DFT results

At the SOGGA11 level, a neutral P-on-Ga antisite (site 4 of 6) in InGa6P3As4 (space group R3m) (42-atom cell) shows a M_tot per cell of 0.000 μB and a maximum site-projected spin moment of 0.000 μB. At the PBEsol level, W replacing Hf (WHf) in polar orthorhombic HfO2 (space group Pca21) (sublattice concentration 1/8) shows a M_tot per cell of 2 μB and a maximum site-projected spin moment of 1.005 μB. At the PBEsol level, Mg replacing Li (MgLi) in LiTiIrSi (space group F-43m) (sublattice concentration 1/16) (remark: doubtful: the moment doesn't fit the electron count, so bands are partly filled on this k-mesh) shows a M_tot per cell of 0.753 μB and a maximum site-projected spin moment of 0.047 μB. At the r2SCAN level, Cs6Tl3Ti3Br16Cl2 (space group Cm) (middle one of the dopant pairs) shows a M_tot per cell of 3 μB and a maximum site-projected spin moment of 0.909 μB.